Relaxed structures from a DFT study of interstitial H in Cu2O (Pn-3m)

They can include metastable forms, forms that only their symmetry keeps from distorting, and reference structures, such as a clean host or a free molecule. Many lattices were held, and may come from another functional. Learned potentials proposed many of the starting structures, and made any amorphous part.

A supercell with the defect (48 Cu, 1 H and 24 O atoms, net moment 1 μB), relaxed in r2SCAN:
73
Lattice="8.494 -4.247 -4.247 -8.494 -4.247 -4.247 4.247 4.247 -8.494" pbc="T T T"
Cu 4.227 -4.241 -16.955
Cu 2.096 -4.066 -14.892
O 3.19 -5.018 -13.792
O -1.124 -1.069 -13.797
O 7.441 -1.11 -13.84
Cu 2.195 -6.273 -12.799
Cu -0.025 -0.026 -12.753
Cu 0.062 -4.207 -12.734
Cu 4.287 -4.075 -12.689
Cu 2.115 -2.068 -12.749
Cu 6.419 -2.128 -12.71
Cu 4.192 -0.007 -12.717
O 1.085 -3.129 -11.652
O 1.066 1.015 -11.7
O 5.39 -3.134 -11.572
O 5.22 1.007 -11.582
Cu 2.141 -4.239 -10.631
Cu -0.012 -2.105 -10.591
Cu 8.546 -2.13 -10.631
Cu -2.148 -0.005 -10.597
Cu 2.117 -0.023 -10.601
Cu 6.371 -0.012 -10.574
Cu 0.006 2.072 -10.643
Cu 4.285 -2.088 -10.543
Cu -4.308 -2.021 -10.539
Cu 4.191 2.116 -10.545
O -1.057 -5.311 -9.616
O 3.187 -5.333 -9.586
O 7.526 -1.029 -9.57
O -1.087 -1.061 -9.525
O 3.184 -1.048 -9.505
O 3.139 3.202 -9.503
Cu 4.289 -4.283 -8.558
Cu 2.127 -6.38 -8.505
Cu -0.012 -4.26 -8.525
Cu -2.153 -2.138 -8.486
Cu 2.124 -2.13 -8.462
Cu 6.456 -2.108 -8.534
Cu 0.003 -0.025 -8.463
Cu 2.093 2.107 -8.461
Cu 6.314 2.139 -8.459
Cu 4.237 0.025 -8.445
O -3.256 -3.231 -7.504
O 5.388 -3.221 -7.538
O 1.063 -7.422 -7.426
O 1.052 -3.221 -7.443
O 1.099 0.992 -7.391
O 5.251 1.117 -7.363
Cu -0.003 -6.334 -6.393
Cu 2.113 -4.304 -6.399
Cu 6.394 -4.254 -6.399
Cu -2.164 -4.234 -6.422
Cu 4.273 -2.28 -6.428
Cu -4.259 -2.152 -6.407
Cu 0.026 -2.154 -6.354
Cu 8.522 -2.109 -6.421
Cu 6.359 0.022 -6.388
Cu 2.179 -0.101 -6.316
Cu -2.059 -0.015 -6.321
O -1.085 -5.269 -5.353
O 3.17 -1.351 -5.317
O -1.01 -1.096 -5.268
H 3.162 1.063 -5.322
Cu 4.23 -4.263 -4.288
Cu 6.331 -2.085 -4.313
Cu 4.164 -0.088 -4.328
Cu 2.072 -2.289 -4.206
Cu -2.106 -2.154 -4.238
Cu 0.044 0 -4.232
O 5.233 -3.118 -3.259
O 1.12 1.113 -3.237
Cu 4.176 -2.092 -2.16
Cu 2.101 0.021 -2.129

A supercell with the defect (48 Cu, 1 H and 24 O atoms, net moment 1 μB), relaxed in HSE06:
73
Lattice="8.494 -4.247 -4.247 -8.494 -4.247 -4.247 4.247 4.247 -8.494" pbc="T T T"
Cu 4.24 -4.229 -16.957
Cu 2.087 -4.088 -14.896
O 3.191 -5.021 -13.788
O -1.118 -1.068 -13.805
O 7.432 -1.111 -13.849
Cu 2.196 -6.28 -12.803
Cu -0.023 -0.024 -12.757
Cu 0.044 -4.199 -12.725
Cu 4.289 -4.084 -12.68
Cu -2.169 -2.104 -12.707
Cu 2.109 -2.075 -12.743
Cu 6.407 -2.121 -12.712
Cu 4.197 -0.021 -12.723
O 1.068 1.015 -11.703
O 1.07 -3.124 -11.644
O 5.386 -3.129 -11.568
O 5.222 1.003 -11.592
Cu 2.134 -4.23 -10.629
Cu -0.016 -2.091 -10.581
Cu 8.546 -2.12 -10.614
Cu -2.136 0.008 -10.593
Cu 2.121 -0.014 -10.596
Cu 6.368 -0.01 -10.573
Cu 0.009 2.077 -10.648
Cu 4.2 2.115 -10.552
Cu 4.278 -2.083 -10.541
Cu -4.308 -2.022 -10.536
O -1.067 -5.322 -9.613
O 3.189 -5.334 -9.604
O 7.513 -1.027 -9.557
O -1.084 -1.045 -9.511
O 3.187 -1.037 -9.496
O 3.157 3.203 -9.501
Cu 4.283 -4.291 -8.559
Cu 2.132 -6.375 -8.517
Cu -0.018 -4.267 -8.53
Cu -2.153 -2.135 -8.488
Cu 2.121 -2.129 -8.472
Cu 6.445 -2.115 -8.528
Cu 0.009 -0.01 -8.45
Cu 2.107 2.116 -8.453
Cu 4.243 0.033 -8.435
O -3.248 -3.24 -7.508
O 1.045 -3.221 -7.455
O 5.384 -3.237 -7.532
O 1.076 -7.414 -7.427
O 1.103 1.01 -7.381
O 5.261 1.125 -7.361
Cu -0.002 -6.34 -6.392
Cu 2.109 -4.298 -6.407
Cu 6.396 -4.264 -6.394
Cu -2.163 -4.247 -6.422
Cu 4.275 -2.279 -6.433
Cu -4.254 -2.154 -6.42
Cu 0.02 -2.157 -6.363
Cu 8.519 -2.114 -6.417
Cu 6.355 0.02 -6.382
Cu 2.18 -0.091 -6.311
Cu -2.061 -0.011 -6.317
O -1.09 -5.285 -5.351
O 3.17 -1.348 -5.324
O -1.008 -1.096 -5.271
H 3.163 1.063 -5.322
Cu 4.219 -4.27 -4.294
Cu 6.331 -2.103 -4.309
Cu 4.164 -0.088 -4.336
Cu 2.069 -2.283 -4.211
Cu -2.103 -2.158 -4.243
Cu 0.048 -0.001 -4.235
O 5.228 -3.135 -3.26
O 1.119 1.113 -3.236
Cu 4.181 -2.101 -2.16
Cu 2.107 0.018 -2.138

A supercell with the defect (48 Cu, 1 H and 24 O atoms, net moment 1 μB), relaxed in PBEsol:
73
Lattice="8.494 -4.247 -4.247 -8.494 -4.247 -4.247 4.247 4.247 -8.494" pbc="T T T"
Cu 4.239 -4.239 -16.947
O 5.315 -3.171 -15.909
Cu 2.096 -4.076 -14.893
O 3.191 -5.038 -13.801
O -1.119 -1.069 -13.802
O 7.433 -1.112 -13.845
Cu 2.193 -6.285 -12.798
Cu 2.111 -2.078 -12.751
Cu -0.024 -0.025 -12.756
Cu 0.048 -4.222 -12.735
Cu 4.279 -4.083 -12.699
Cu 6.413 -2.131 -12.713
Cu 4.189 -0.007 -12.719
O 1.078 -3.144 -11.661
O 1.065 1.016 -11.703
O 5.381 -3.141 -11.581
O 5.225 1.01 -11.593
Cu 0.026 -6.355 -10.654
Cu -2.124 -4.227 -10.63
Cu 2.136 -4.243 -10.634
Cu -0.007 -2.111 -10.597
Cu 4.282 -2.091 -10.551
Cu 8.536 -2.13 -10.634
Cu -2.139 -0.007 -10.598
Cu 2.12 -0.02 -10.606
Cu 6.364 -0.016 -10.579
Cu 0.002 2.072 -10.646
Cu -4.298 -2.037 -10.546
Cu 4.199 2.115 -10.549
O -1.057 -5.311 -9.597
O 3.184 -5.331 -9.585
O 7.508 -1.04 -9.57
O -1.074 -1.062 -9.529
O 3.188 -1.045 -9.51
O 3.156 3.203 -9.5
Cu 4.284 -4.284 -8.552
Cu 2.127 -6.376 -8.5
Cu -0.011 -4.254 -8.514
Cu -2.143 -2.136 -8.489
Cu 2.127 -2.122 -8.465
Cu 6.444 -2.12 -8.531
Cu 0.006 -0.017 -8.466
Cu 4.249 0.024 -8.454
Cu 2.101 2.111 -8.467
Cu 6.323 2.136 -8.464
O -3.249 -3.22 -7.5
O 5.381 -3.229 -7.522
O 1.052 -3.207 -7.441
O 1.098 1.004 -7.397
O 5.266 1.107 -7.369
Cu -0.006 -6.336 -6.384
Cu 2.11 -4.296 -6.399
Cu 6.397 -4.259 -6.391
Cu -6.393 -4.222 -6.37
Cu -2.161 -4.227 -6.417
Cu 4.269 -2.282 -6.416
Cu -4.257 -2.147 -6.403
Cu 0.024 -2.141 -6.353
Cu 2.178 -0.089 -6.323
Cu -2.065 -0.01 -6.319
O -1.092 -5.271 -5.349
O 3.173 -1.331 -5.317
O -1.013 -1.086 -5.264
H 3.161 1.064 -5.325
Cu 4.218 -4.262 -4.295
Cu 6.33 -2.089 -4.302
Cu 4.168 -0.069 -4.327
Cu 2.08 -2.285 -4.214
Cu -2.106 -2.15 -4.236
Cu 0.037 0.008 -4.224
O 5.23 -3.13 -3.259
O 1.114 1.116 -3.227
Cu 4.178 -2.095 -2.165

A supercell with the defect (48 Cu, 1 H and 24 O atoms, net moment 1 μB), relaxed in RPBE:
73
Lattice="8.494 -4.247 -4.247 -8.494 -4.247 -4.247 4.247 4.247 -8.494" pbc="T T T"
O 5.331 -3.191 -15.925
Cu 2.088 -4.055 -14.916
O 3.213 -4.952 -13.794
O -1.168 -1.116 -13.8
Cu 2.227 -6.221 -12.81
Cu 2.122 -2.041 -12.756
Cu -0.061 -0.056 -12.779
Cu 0.095 -4.164 -12.72
Cu 4.32 -4.054 -12.656
Cu 6.419 -2.134 -12.701
Cu 4.181 -0.022 -12.713
O 1.038 0.987 -11.737
O 1.101 -3.08 -11.623
O 5.427 -3.132 -11.519
O 5.154 0.992 -11.522
Cu 0.063 -6.361 -10.681
Cu -0.008 2.055 -10.674
Cu 2.159 -4.213 -10.626
Cu -0.024 -2.087 -10.56
Cu 8.599 -2.119 -10.646
Cu -2.145 -0.019 -10.58
Cu 2.097 -0.008 -10.602
Cu 6.368 -0.002 -10.557
Cu 4.285 -2.069 -10.545
Cu -4.308 -1.99 -10.516
Cu 4.143 2.152 -10.519
O -1.044 -5.348 -9.619
O 3.196 -5.331 -9.59
O 7.6 -0.981 -9.601
O -1.096 -1.054 -9.476
O 3.185 -1.018 -9.509
Cu 4.294 -4.265 -8.569
Cu 6.511 -2.045 -8.564
Cu -0.031 -8.469 -8.468
Cu 2.137 -6.391 -8.519
Cu -0.018 -4.269 -8.536
Cu -2.165 -2.148 -8.455
Cu 2.135 -2.123 -8.474
Cu 2.081 2.119 -8.462
Cu 0.02 -0.021 -8.438
Cu 4.246 0.026 -8.423
Cu 6.294 2.111 -8.424
O 5.408 -3.16 -7.605
O -3.298 -3.263 -7.527
O 1.043 -3.213 -7.468
O 1.15 0.965 -7.372
O 5.234 1.107 -7.305
Cu 4.275 -2.28 -6.455
Cu 0.011 -6.335 -6.418
Cu 2.094 -4.313 -6.427
Cu -2.18 -4.24 -6.444
Cu 6.373 -4.21 -6.443
Cu -4.249 -2.154 -6.41
Cu 6.371 -0.001 -6.379
Cu 0.025 -2.169 -6.346
Cu 2.195 -0.156 -6.296
Cu -2.023 -0.042 -6.299
O 3.168 -5.382 -5.381
O -1.078 -5.265 -5.388
O 3.146 -1.436 -5.294
H 3.161 1.054 -5.319
O -0.98 -1.112 -5.227
Cu 4.205 -4.303 -4.309
Cu 6.321 -2.109 -4.324
Cu 4.133 -0.145 -4.335
Cu 2.021 -2.327 -4.163
Cu -2.128 -2.157 -4.241
Cu 0.075 0.005 -4.213
O 5.199 -3.139 -3.289
O 1.173 1.139 -3.262
Cu 4.154 -2.119 -2.167
Cu 2.085 0.004 -2.133
O -1.165 -0.988 -1.009
